Relaxed structures from a DFT study of these cases:
- an O vacancy with added H near the interface of Al2O3 on 4H-SiC(0001)
- an O vacancy near the interface of Al2O3 on 4H-SiC(0001)

They can include metastable forms and reference structures, such as a clean host or a free molecule. Learned potentials proposed many of the starting structures, and made any amorphous part.

A periodic cell (Al50C75H5O80Si75, charge +1), relaxed in r2SCAN:
285
Lattice="11.0974 0 0 -0.4268 11.0892 0 0.2194 0.2714 24.2736" pbc="T T T"
C 8.17 0.784 0.121
C 10.318 3.066 0.219
C 7.307 3.733 0.21
C 4.274 4.425 0.172
C 6.477 6.643 0.22
C 0.433 8.194 0.208
C 5.578 9.616 0.176
C 0.051 0.077 0.292
C 5.167 1.503 0.312
C 3.421 7.499 0.274
C 8.672 8.901 0.254
C 2.58 10.463 0.288
C 2.206 2.323 0.376
C 1.285 5.221 0.373
C 9.454 5.966 0.423
Si 6.478 0.252 0.801
Si 8.599 2.507 0.788
Si 5.601 3.257 0.837
Si 4.733 6.176 0.76
Si 6.885 8.388 0.784
Si 0.452 1.827 0.881
Si 7.724 5.436 0.896
Si 1.697 7.001 0.865
Si 3.917 9.193 0.898
Si 0.866 9.884 0.885
Si 8.993 10.669 0.852
Si 3.485 1.059 0.981
Si 2.632 4.041 0.998
Si 10.699 4.726 1.049
Si 9.907 7.686 0.984
C 6.466 0.283 2.724
C 8.597 2.508 2.724
C 5.6 3.255 2.747
C 4.733 6.212 2.703
C 6.904 8.426 2.709
C 3.471 1.045 2.827
C 0.489 1.79 2.778
C 2.616 4.011 2.846
C 7.73 5.458 2.785
C 1.748 6.954 2.774
C 9.879 7.694 2.84
C 3.888 9.19 2.775
C 0.912 9.912 2.778
C 9.02 10.654 2.753
C 10.716 4.727 2.88
Si 1.755 0.545 3.417
Si 9.868 1.289 3.39
Si 6.891 2.015 3.36
Si 3.912 2.776 3.432
Si 8.995 4.222 3.425
Si 6.016 4.983 3.381
Si 3.045 5.745 3.411
Si 8.158 7.191 3.401
Si 5.184 7.934 3.353
Si 2.186 8.678 3.409
Si 10.297 9.428 3.415
Si 7.314 10.149 3.373
Si 4.343 10.896 3.41
Si 0.909 3.497 3.457
Si 0.058 6.465 3.456
C 1.765 0.542 5.311
C 9.874 1.288 5.295
C 6.886 2.017 5.275
C 3.906 2.764 5.318
C 0.915 3.496 5.335
C 9.011 4.233 5.312
C 6.023 4.984 5.284
C 3.047 5.728 5.308
C 0.06 6.459 5.333
C 8.161 7.199 5.297
C 5.18 7.935 5.27
C 2.193 8.674 5.307
C 10.302 9.426 5.306
C 7.313 10.149 5.28
C 4.331 10.893 5.303
Si 6.465 0.292 5.91
Si 3.476 1.035 5.928
Si 0.485 1.77 5.937
Si 8.586 2.512 5.919
Si 5.618 3.258 5.914
Si 2.624 3.997 5.935
Si 10.723 4.73 5.939
Si 7.734 5.473 5.914
Si 4.754 6.216 5.917
Si 1.767 6.951 5.94
Si 9.87 7.697 5.924
Si 6.882 8.428 5.914
Si 3.904 9.165 5.922
Si 0.913 9.905 5.931
Si 9.017 10.652 5.917
C 6.46 0.292 7.808
C 3.482 1.034 7.822
C 0.494 1.765 7.827
C 8.587 2.515 7.811
C 5.625 3.262 7.807
C 2.626 3.989 7.826
C 10.728 4.728 7.824
C 7.749 5.479 7.799
C 4.757 6.213 7.812
C 1.767 6.94 7.827
C 9.873 7.698 7.805
C 6.88 8.427 7.813
C 3.905 9.166 7.83
C 0.918 9.895 7.821
C 9.015 10.652 7.809
Si 8.153 0.791 8.434
Si 5.199 1.536 8.427
Si 10.3 2.996 8.434
Si 7.328 3.771 8.443
Si 4.336 4.487 8.434
Si 9.451 5.979 8.441
Si 6.47 6.689 8.445
Si 3.47 7.433 8.45
Si 0.482 8.167 8.45
Si 8.588 8.923 8.435
Si 5.616 9.666 8.45
Si 10.732 11.122 8.44
Si 2.206 2.263 8.454
Si 1.341 5.212 8.454
Si 2.619 10.401 8.452
C 8.153 0.806 10.324
C 5.189 1.576 10.307
C 10.301 2.989 10.321
C 4.327 4.485 10.334
C 9.471 5.992 10.318
C 6.48 6.637 10.335
C 8.575 8.925 10.318
C 10.731 11.102 10.33
C 2.217 2.257 10.379
C 7.34 3.786 10.363
C 1.341 5.185 10.361
C 3.438 7.399 10.354
C 0.487 8.149 10.351
C 5.563 9.476 10.351
C 2.619 10.405 10.365
Si 0.486 1.747 10.914
Si 8.598 2.527 10.894
Si 5.629 3.306 10.916
Si 10.714 4.725 10.944
Si 3.832 9.098 10.947
Si 8.995 10.649 10.912
Si 3.514 1.042 10.96
Si 2.632 3.988 10.955
Si 7.813 5.509 11.034
Si 4.765 6.202 10.951
Si 1.74 6.893 10.97
Si 9.864 7.714 10.97
Si 6.911 8.315 10.977
Si 0.905 9.865 10.963
Si 6.507 0.63 11.227
H 5.77 10.1 11.296
H 0.498 1.705 12.392
H 4.739 6.183 12.443
O 10.632 4.69 12.531
O 9.045 10.747 12.547
O 3.711 1.104 12.649
O 8.448 2.489 12.56
O 5.628 3.235 12.598
O 2.79 4.013 12.642
O 1.802 6.848 12.64
O 9.734 7.903 12.626
O 6.907 8.251 12.58
O 3.797 9.235 12.591
O 0.875 9.659 12.611
O 8.038 5.67 12.673
Al 4.033 10.741 13.521
Al 4.048 2.975 13.587
Al 8.111 7.428 13.57
Al 9.549 1.096 13.731
Al 9.378 4.194 13.66
Al 1.866 8.424 13.728
Al 10.111 9.459 13.706
Al 6.933 2.492 13.802
Al 2.527 5.436 13.942
O 10.31 2.667 14.14
O 10.452 11.151 14.403
O 7.9 1.047 14.536
O 5.174 2.027 14.646
O 7.772 3.829 14.623
O 8.642 8.939 14.614
O 2.639 10.118 14.592
O 3.939 4.447 14.744
O 2.814 7.102 14.745
O 0.384 8.742 14.804
O 2.028 1.708 14.857
Al 1.05 11.1 14.896
O 1.257 4.576 14.978
O 9.772 5.311 15.047
O 5.109 10.478 15.039
Al 0.695 2.832 15.059
O 7.596 6.841 15.238
Al 6.648 11.198 15.737
Al 7.953 5.184 15.762
Al 0.131 5.522 16.007
Al 3.814 9.62 16.07
Al 4.731 1.44 16.248
Al 8.111 8.406 16.226
Al 4.447 4.444 16.439
Al 2.817 7.188 16.509
O 10.948 2.412 16.626
Al 0.335 8.634 16.644
O 0.563 10.716 16.622
O 0.962 6.915 16.671
O 6.24 4.407 16.768
O 4.521 8.025 16.811
O 2.297 8.914 16.843
O 6.397 1.401 16.872
O 7.313 10.033 16.87
O 3.469 11.15 16.973
O 4.045 2.819 17.143
O 9.664 8.475 17.161
O 8.91 5.103 17.324
O 3.251 5.567 17.281
Al 0.222 0.992 17.6
Al 6.846 2.962 17.707
O 0.352 4.713 17.65
O 7.269 7.457 17.709
Al 10.04 3.589 17.759
Al 1.915 10.479 17.842
O 8.529 2.654 18.101
Al 5.609 7.79 18.211
O 1.859 1.13 18.365
Al 1.877 5.192 18.432
Al 8.642 6.519 18.368
O 9.635 11.222 18.535
Al 3.284 2.151 18.597
O 0.562 9.088 18.605
Al 7.098 10.328 18.67
O 5.52 9.497 18.876
Al 9.879 9.118 18.996
O 10.66 2.581 19.201
O 2.381 3.583 19.22
O 2.683 10.019 19.332
Al 9.136 1.464 19.404
O 6.149 3.473 19.359
O 9.818 7.271 19.435
O 7.357 0.828 19.537
O 4.601 1.198 19.462
O 5.341 6.473 19.516
O 8.153 9.309 19.604
O 1.683 6.461 19.688
Al 4.294 10.478 19.681
O 8.124 5.532 19.759
Al 1.765 8.442 19.83
Al 6.465 5.133 19.944
Al 1.014 2.847 20.12
Al 5.911 2.058 20.458
O 3.371 8.155 20.6
Al 9.427 6.301 20.928
O 10.185 9.726 20.92
O 1.518 1.371 21.036
Al 4.408 6.91 21.069
O 9.614 1.181 21.198
O 0.658 4.193 21.177
Al 1.498 5.823 21.434
Al 8.506 9.195 21.403
O 4.504 10.343 21.44
Al 11.15 0.271 21.488
O 1.35 9.113 21.515
O 4.416 2.559 21.597
O 3.413 5.479 21.599
O 11.019 6.854 21.741
O 8.274 7.407 21.714
O 7.2 2.345 21.788
O 6.438 5.154 21.78
O 5.721 7.892 21.853
O 9.242 4.699 22.012
Al 3.013 9.341 22.047
O 7.265 10.374 21.963
Al 2.98 1.442 22.13
Al 8.258 0.953 22.384
Al 7.651 3.964 22.517
Al -0.004 8.522 22.541
Al 5.751 9.611 22.485
Al 3.934 4.07 22.613
Al 6.875 6.793 22.567
Al 10.834 4.204 22.734
O 2.748 10.962 23.038
O 0.388 0.357 23.14
O 3.505 8.034 23.117
O 9.372 9.157 23.108
O 2.599 2.821 23.174
O 1.224 5.253 23.217
H 5.361 1.765 23.491
H 9.725 6.286 23.609

A periodic cell (Al50C75H5O80Si75, charge +3), relaxed in r2SCAN:
285
Lattice="11.0974 0 0 -0.4268 11.0892 0 0.2194 0.2714 24.2736" pbc="T T T"
C 8.175 0.787 0.123
C 10.322 3.068 0.221
C 7.312 3.735 0.21
C 4.28 4.426 0.17
C 6.482 6.646 0.221
C 0.44 8.194 0.21
C 5.583 9.618 0.175
C 0.057 0.08 0.292
C 5.173 1.506 0.311
C 3.426 7.499 0.269
C 8.68 8.903 0.25
C 2.586 10.464 0.289
C 2.21 2.325 0.376
C 1.289 5.221 0.369
C 9.46 5.966 0.422
Si 6.484 0.254 0.795
Si 8.605 2.51 0.784
Si 5.607 3.259 0.831
Si 4.739 6.176 0.754
Si 6.892 8.39 0.775
Si 9 10.672 0.845
Si 0.457 1.83 0.878
Si 7.73 5.438 0.889
Si 1.705 7 0.86
Si 3.923 9.194 0.891
Si 0.873 9.886 0.88
Si 3.492 1.062 0.977
Si 2.638 4.043 0.995
Si 10.706 4.727 1.046
Si 9.915 7.686 0.98
C 6.477 0.288 2.723
C 8.609 2.513 2.724
C 5.61 3.259 2.747
C 4.743 6.215 2.701
C 6.916 8.429 2.706
C 3.482 1.049 2.826
C 0.502 1.794 2.777
C 2.627 4.015 2.846
C 7.741 5.461 2.781
C 1.761 6.955 2.772
C 9.892 7.695 2.837
C 3.899 9.192 2.772
C 0.924 9.915 2.774
C 9.033 10.658 2.751
C 10.729 4.73 2.88
Si 6.902 2.02 3.348
Si 5.196 7.936 3.34
Si 1.766 0.548 3.407
Si 9.882 1.295 3.378
Si 3.923 2.78 3.423
Si 9.008 4.228 3.416
Si 6.028 4.988 3.372
Si 3.058 5.749 3.406
Si 0.073 6.466 3.448
Si 8.172 7.193 3.387
Si 2.196 8.679 3.397
Si 10.312 9.429 3.401
Si 7.327 10.153 3.357
Si 4.354 10.9 3.397
Si 0.922 3.501 3.452
C 1.779 0.545 5.308
C 9.894 1.295 5.289
C 6.904 2.026 5.274
C 3.921 2.769 5.318
C 0.933 3.5 5.338
C 9.029 4.244 5.31
C 6.04 4.991 5.284
C 3.065 5.732 5.311
C 0.081 6.462 5.333
C 8.182 7.2 5.288
C 5.197 7.939 5.264
C 2.207 8.676 5.301
C 10.324 9.426 5.296
C 7.332 10.155 5.276
C 4.347 10.898 5.302
Si 6.483 0.301 5.878
Si 3.486 1.04 5.908
Si 0.504 1.776 5.929
Si 8.61 2.525 5.894
Si 5.633 3.269 5.896
Si 2.642 4.003 5.932
Si 10.744 4.735 5.933
Si 7.751 5.48 5.904
Si 4.771 6.222 5.911
Si 1.787 6.954 5.935
Si 9.893 7.698 5.906
Si 6.904 8.427 5.88
Si 3.915 9.165 5.894
Si 0.932 9.907 5.918
Si 9.047 10.654 5.884
C 6.486 0.301 7.822
C 3.49 1.037 7.814
C 0.516 1.772 7.833
C 8.618 2.535 7.794
C 5.644 3.278 7.804
C 2.649 3.996 7.834
C 10.753 4.735 7.829
C 7.768 5.486 7.803
C 4.778 6.223 7.821
C 1.792 6.945 7.834
C 9.9 7.7 7.796
C 6.914 8.423 7.786
C 3.912 9.166 7.81
C 0.943 9.897 7.818
C 9.06 10.65 7.781
Si 8.237 0.809 8.346
Si 5.183 1.569 8.367
Si 10.328 3.007 8.436
Si 7.351 3.78 8.434
Si 4.355 4.5 8.44
Si 9.476 5.983 8.432
Si 6.49 6.699 8.433
Si 0.507 8.17 8.444
Si 8.626 8.925 8.398
Si 5.624 9.624 8.359
Si 2.636 10.403 8.446
Si -0.327 11.128 8.434
Si 2.224 2.274 8.456
Si 1.365 5.22 8.459
Si 3.491 7.441 8.456
C 8.22 0.806 10.259
C 5.214 1.563 10.304
C 10.314 2.987 10.334
C 9.49 5.997 10.314
C 0.51 8.152 10.349
C 8.619 8.936 10.294
C 5.637 9.645 10.311
C -0.328 11.108 10.339
Si 6.503 0.304 10.386
C 2.252 2.264 10.394
C 7.362 3.803 10.364
C 4.369 4.487 10.352
C 1.37 5.199 10.375
C 6.499 6.711 10.352
C 3.492 7.451 10.377
C 2.642 10.409 10.373
Si 0.514 1.757 10.926
Si 8.596 2.526 10.9
Si 5.675 3.292 10.923
Si 10.731 4.73 10.947
Si 6.934 8.425 10.862
Si 3.923 9.177 10.949
Si 9.046 10.649 10.882
Si 3.532 1.031 10.967
Si 2.662 4 10.967
Si 7.827 5.542 11.014
Si 4.788 6.222 10.964
Si 1.776 6.916 10.978
Si 9.894 7.707 10.958
Si 0.93 9.854 10.977
H 0.52 1.704 12.404
O 8.408 2.393 12.55
O 10.607 4.705 12.534
H 4.785 6.201 12.457
O 8.966 10.716 12.522
O 5.665 3.194 12.6
O 1.788 6.852 12.649
O 9.723 7.893 12.621
O 6.944 8.341 12.584
O 4.014 9.323 12.572
O 0.868 9.625 12.624
O 3.793 1.083 12.651
O 2.814 4.021 12.657
O 7.989 5.732 12.654
H 7.048 9.2 13.027
Al 4.088 3.026 13.605
Al 8.211 7.299 13.616
Al 3.861 10.709 13.601
Al 9.496 1.099 13.701
Al 9.437 4.202 13.726
Al 10.056 9.45 13.717
Al 6.935 2.533 13.846
Al 1.722 8.349 13.802
Al 2.505 5.421 13.978
O 10.296 2.651 14.138
O 10.388 11.133 14.377
O 7.818 1.006 14.488
O 7.811 3.849 14.617
O 8.549 8.912 14.574
O 2.535 10.042 14.596
O 5.183 2.073 14.676
O 1.993 1.671 14.848
O 3.943 4.472 14.765
O 2.743 7.085 14.776
O 0.268 8.703 14.835
Al 0.973 11.089 14.929
O 1.229 4.557 14.994
O 9.769 5.386 15.032
O 5.044 10.491 15.025
Al 0.682 2.812 15.081
O 7.556 6.814 15.236
Al 7.898 5.171 15.815
Al 6.59 11.21 15.76
Al 0.11 5.518 16.047
Al 3.784 9.602 16.111
Al 8.054 8.395 16.24
Al 4.703 1.462 16.268
Al 4.441 4.456 16.47
Al 2.78 7.184 16.545
O 10.912 2.407 16.621
O 0.504 10.717 16.636
O 0.931 6.913 16.704
Al 0.284 8.622 16.694
O 6.254 4.397 16.761
O 4.491 8.018 16.818
O 6.375 1.406 16.883
O 2.259 8.914 16.851
O 7.269 10.025 16.855
O 3.427 11.157 16.944
O 4.03 2.835 17.163
O 9.609 8.457 17.16
O 8.928 5.113 17.317
O 3.235 5.567 17.298
Al 0.184 1.015 17.65
O 0.351 4.694 17.671
O 7.232 7.439 17.697
Al 6.83 2.952 17.751
Al 10.032 3.585 17.782
Al 1.874 10.487 17.846
O 8.518 2.667 18.128
Al 5.581 7.787 18.234
O 1.846 1.133 18.357
Al 8.634 6.537 18.372
Al 1.87 5.183 18.465
O 9.585 11.204 18.532
Al 3.268 2.152 18.621
O 0.527 9.09 18.604
Al 7.076 10.325 18.678
O 5.491 9.503 18.862
Al 9.848 9.135 19.024
O 10.677 2.527 19.177
O 2.372 3.58 19.242
O 2.661 10.018 19.32
Al 9.111 1.45 19.422
O 6.123 3.479 19.37
O 9.808 7.279 19.441
O 7.336 0.829 19.53
O 4.588 1.194 19.457
O 5.32 6.476 19.527
O 8.113 9.288 19.607
O 8.109 5.536 19.749
O 1.671 6.467 19.695
Al 4.269 10.473 19.689
Al 1.743 8.445 19.837
Al 6.451 5.142 19.959
Al 1.002 2.841 20.137
Al 5.886 2.06 20.476
O 3.355 8.167 20.601
Al 9.419 6.301 20.932
O 10.158 9.741 20.897
O 1.514 1.365 21.035
Al 4.388 6.922 21.091
O 9.608 1.191 21.202
O 0.634 4.196 21.171
Al 1.488 5.822 21.441
Al 8.493 9.193 21.411
O 4.493 10.348 21.442
Al 11.143 0.268 21.494
O 1.33 9.129 21.517
O 4.405 2.556 21.597
O 3.4 5.481 21.602
O 11.014 6.855 21.744
O 8.269 7.407 21.72
O 7.191 2.346 21.787
O 6.43 5.156 21.787
O 5.716 7.898 21.854
O 9.232 4.701 22.008
O 7.26 10.381 21.964
Al 2.968 1.441 22.137
Al 2.998 9.345 22.053
Al 8.253 0.958 22.389
Al 7.645 3.965 22.517
Al 5.745 9.617 22.483
Al 3.929 4.073 22.612
Al 6.869 6.796 22.568
Al -0.002 8.51 22.554
Al 10.823 4.206 22.736
O 2.745 10.963 23.042
O 0.394 0.371 23.141
O 3.5 8.029 23.11
O 9.381 9.162 23.104
O 2.595 2.826 23.175
O 1.219 5.25 23.216
H 5.365 1.768 23.49
H 9.732 6.286 23.608

A periodic cell (Al50C75H5O80Si75, charge +2, net moment 1 μB), relaxed in r2SCAN:
285
Lattice="11.0974 0 0 -0.4268 11.0892 0 0.2194 0.2714 24.2736" pbc="T T T"
C 8.173 0.788 0.119
C 10.32 3.069 0.22
C 7.309 3.736 0.208
C 4.276 4.428 0.168
C 6.479 6.646 0.219
C 0.437 8.196 0.207
C 8.676 8.905 0.249
C 5.58 9.619 0.173
C 0.054 0.082 0.289
C 5.169 1.507 0.307
C 3.423 7.5 0.27
C 2.583 10.465 0.287
C 2.207 2.326 0.374
C 1.287 5.224 0.371
C 9.457 5.968 0.421
Si 6.48 0.256 0.796
Si 8.602 2.511 0.785
Si 5.603 3.26 0.833
Si 4.735 6.178 0.756
Si 6.888 8.391 0.777
Si 8.998 10.674 0.846
Si 0.454 1.831 0.879
Si 7.727 5.439 0.892
Si 1.701 7.002 0.863
Si 3.92 9.195 0.893
Si 0.87 9.888 0.881
Si 3.488 1.063 0.977
Si 2.634 4.045 0.996
Si 10.702 4.729 1.049
Si 9.911 7.688 0.981
C 6.471 0.289 2.718
C 8.604 2.514 2.721
C 5.604 3.261 2.743
C 4.737 6.216 2.7
C 6.91 8.43 2.703
C 9.028 10.659 2.748
C 3.475 1.051 2.823
C 0.495 1.795 2.777
C 2.621 4.016 2.845
C 7.735 5.462 2.781
C 1.754 6.957 2.772
C 9.886 7.697 2.836
C 3.893 9.194 2.77
C 0.918 9.917 2.774
C 10.722 4.732 2.88
Si 5.19 7.938 3.343
Si 1.76 0.55 3.412
Si 9.874 1.295 3.384
Si 6.897 2.022 3.351
Si 3.917 2.781 3.427
Si 9.001 4.227 3.421
Si 6.022 4.988 3.375
Si 3.051 5.75 3.408
Si 8.165 7.195 3.391
Si 2.19 8.681 3.401
Si 10.305 9.432 3.407
Si 7.322 10.155 3.36
Si 4.347 10.902 3.4
Si 0.915 3.502 3.455
Si 0.066 6.469 3.452
C 1.772 0.548 5.308
C 9.884 1.296 5.291
C 6.896 2.028 5.266
C 3.914 2.77 5.318
C 0.924 3.502 5.337
C 9.02 4.242 5.311
C 6.031 4.991 5.282
C 3.055 5.734 5.308
C 0.071 6.464 5.334
C 8.172 7.202 5.288
C 5.188 7.941 5.262
C 2.199 8.679 5.301
C 10.314 9.43 5.3
C 7.325 10.157 5.267
C 4.338 10.9 5.293
Si 6.475 0.304 5.885
Si 3.483 1.04 5.918
Si 0.495 1.776 5.933
Si 8.596 2.521 5.909
Si 5.626 3.265 5.906
Si 2.634 4.004 5.933
Si 10.734 4.735 5.937
Si 7.742 5.48 5.906
Si 4.762 6.223 5.91
Si 1.778 6.957 5.938
Si 9.881 7.702 5.913
Si 6.895 8.434 5.888
Si 3.909 9.171 5.903
Si 0.924 9.91 5.924
Si 9.03 10.657 5.899
C 6.475 0.304 7.778
C 3.488 1.038 7.818
C 0.505 1.773 7.83
C 8.6 2.527 7.805
C 5.635 3.27 7.807
C 2.639 3.997 7.83
C 10.741 4.735 7.829
C 7.757 5.487 7.799
C 4.766 6.223 7.813
C 1.781 6.948 7.833
C 9.887 7.704 7.801
C 6.898 8.433 7.785
C 3.909 9.173 7.811
C 0.932 9.9 7.821
C 9.037 10.656 7.794
Si 8.179 0.798 8.395
Si 5.203 1.541 8.403
Si 10.311 3.004 8.436
Si 7.338 3.779 8.44
Si 4.348 4.494 8.435
Si 9.462 5.985 8.433
Si 6.478 6.705 8.421
Si 3.485 7.449 8.45
Si 0.495 8.174 8.446
Si 8.605 8.931 8.407
Si 5.624 9.668 8.391
Si 2.632 10.406 8.45
Si -0.346 11.13 8.435
Si 2.218 2.272 8.452
Si 1.353 5.221 8.457
C 8.182 0.803 10.29
C 5.208 1.557 10.303
C 10.304 2.992 10.33
C 4.354 4.488 10.346
C 9.476 6.002 10.314
C 6.484 6.71 10.325
C 8.597 8.939 10.31
C 5.625 9.662 10.299
C 10.759 11.109 10.335
C 2.235 2.269 10.384
C 7.349 3.807 10.37
C 1.356 5.203 10.373
C 3.478 7.452 10.37
C 0.496 8.157 10.352
C 2.638 10.41 10.384
Si 6.896 8.433 10.847
Si 6.48 0.306 10.862
Si 0.501 1.759 10.917
Si 8.586 2.52 10.896
Si 5.657 3.278 10.917
Si 10.715 4.733 10.944
Si 4.779 6.22 10.94
Si 3.934 9.178 10.932
Si 9.026 10.665 10.891
Si 3.528 1.048 10.955
Si 2.649 4.001 10.957
Si 7.806 5.551 11.014
Si 1.765 6.919 10.97
Si 9.873 7.715 10.956
Si 0.924 9.862 10.974
H 0.513 1.709 12.396
H 4.781 6.211 12.438
O 10.593 4.711 12.533
O 9.025 10.735 12.533
O 8.436 2.439 12.561
O 5.652 3.196 12.602
O 2.804 4.016 12.65
O 7.964 5.773 12.649
O 1.79 6.855 12.644
O 9.691 7.916 12.617
O 6.864 8.34 12.574
O 4.076 9.292 12.578
O 0.877 9.632 12.624
O 3.744 1.101 12.651
H 6.004 8.598 12.952
Al 4.069 2.981 13.586
Al 8.164 7.37 13.602
Al 3.95 10.74 13.564
Al 9.519 1.098 13.708
Al 9.424 4.172 13.71
Al 10.056 9.47 13.71
Al 6.941 2.512 13.812
Al 1.741 8.355 13.785
Al 2.517 5.409 13.963
O 10.315 2.65 14.148
O 10.412 11.141 14.401
O 7.858 1.03 14.512
O 7.793 3.846 14.605
O 8.582 8.919 14.6
O 2.591 10.052 14.566
O 5.171 2.021 14.656
O 3.942 4.443 14.755
O 2.767 7.078 14.762
O 0.296 8.715 14.825
O 2.014 1.672 14.858
Al 1.009 11.079 14.904
O 1.24 4.556 14.99
O 9.765 5.347 15.042
O 5.087 10.456 15.024
Al 0.697 2.808 15.081
O 7.553 6.828 15.232
Al 6.617 11.203 15.746
Al 7.919 5.177 15.785
Al 0.117 5.513 16.031
Al 3.798 9.598 16.079
Al 8.075 8.403 16.242
Al 4.71 1.452 16.263
Al 4.441 4.444 16.456
Al 2.792 7.177 16.529
O 10.933 2.405 16.63
O 0.534 10.705 16.624
O 0.94 6.91 16.686
Al 0.3 8.624 16.677
O 6.246 4.394 16.757
O 4.504 8.011 16.808
O 2.275 8.907 16.835
O 6.38 1.399 16.877
O 7.288 10.03 16.863
O 3.445 11.143 16.938
O 4.033 2.824 17.159
O 9.629 8.463 17.165
O 8.913 5.107 17.319
O 3.238 5.56 17.29
Al 0.204 0.992 17.621
Al 6.836 2.952 17.729
O 0.347 4.701 17.663
O 7.246 7.445 17.701
Al 10.033 3.582 17.775
Al 1.899 10.478 17.834
O 8.521 2.655 18.109
Al 5.59 7.784 18.223
O 1.854 1.123 18.353
Al 8.634 6.525 18.372
Al 1.87 5.183 18.453
O 9.61 11.21 18.532
Al 3.27 2.149 18.616
O 0.543 9.082 18.6
Al 7.083 10.324 18.675
O 5.502 9.496 18.865
Al 9.861 9.124 19.015
O 10.662 2.556 19.195
O 2.37 3.577 19.234
O 2.674 10.011 19.314
Al 9.123 1.454 19.413
O 6.133 3.474 19.361
O 9.811 7.271 19.438
O 7.344 0.827 19.53
O 4.592 1.191 19.455
O 5.326 6.473 19.521
O 8.129 9.296 19.604
O 1.675 6.463 19.69
Al 4.279 10.471 19.685
O 8.113 5.532 19.753
Al 1.752 8.442 19.833
Al 6.454 5.136 19.953
Al 1 2.846 20.136
Al 5.894 2.058 20.467
O 3.36 8.16 20.6
Al 9.422 6.3 20.931
O 10.169 9.733 20.901
O 1.514 1.367 21.03
Al 4.396 6.917 21.084
O 9.609 1.182 21.199
O 0.642 4.199 21.176
Al 1.492 5.824 21.44
Al 8.498 9.193 21.407
O 4.497 10.344 21.439
Al 11.145 0.267 21.49
O 1.337 9.126 21.512
O 4.407 2.556 21.593
O 3.404 5.478 21.598
O 11.017 6.857 21.74
O 8.27 7.407 21.717
O 7.194 2.346 21.784
O 6.431 5.154 21.783
O 5.718 7.896 21.851
O 9.235 4.701 22.009
O 7.261 10.378 21.961
Al 2.969 1.442 22.134
Al 3.003 9.343 22.052
Al 8.254 0.956 22.387
Al 7.646 3.964 22.517
Al -0.001 8.515 22.549
Al 5.747 9.615 22.483
Al 3.93 4.072 22.612
Al 6.871 6.795 22.568
Al 10.826 4.21 22.738
O 2.746 10.963 23.037
O 0.395 0.368 23.137
O 3.5 8.028 23.11
O 9.379 9.162 23.102
O 2.595 2.826 23.171
O 1.221 5.255 23.216
H 5.362 1.769 23.487
H 9.728 6.288 23.607
